formula	space group	method	result
Mg4CuAu3	#166	r²SCAN	3d-projected local density of states at the Fermi level per eV per copper atom 0.055; 5d-projected local density of states at the Fermi level per eV per gold atom 0.046
Mg2NiZn	Imm2	r²SCAN	imaginary dielectric function ε2 (interband only) at 0.5 eV 51; imaginary dielectric function ε2 (interband only) at 0.75 eV 27; imaginary dielectric function ε2 (interband only) at 1 eV 23; imaginary dielectric function ε2 (interband only) at 1.25 eV 17; imaginary dielectric function ε2 (interband only) at 1.5 eV 20; imaginary dielectric function ε2 (interband only) at 2 eV 24
Zr3NiPtAuZn3	#174	r²SCAN	R(450 nm) 55 %; R(550 nm) 58 %; R(633 nm) 60 %; R(650 nm) 59 %
Ni3CuAl2	#65	r²SCAN	ΔHf -0.42 eV atom⁻¹
Bi2WO6	#36	r²SCAN	W–O nearest-neighbor distance 1.79 Å; Bi–O nearest-neighbor distance 2.18 Å
RuZnSn4	#140	r²SCAN	atomic volume 20.9 Å³/atom
LaPt2Ga2	I4/mmm	r²SCAN	atomic volume 19.6 Å³/atom
Cs2CaZnF6	#164	r²SCAN	energy separation between the two highest valence bands 0.00 eV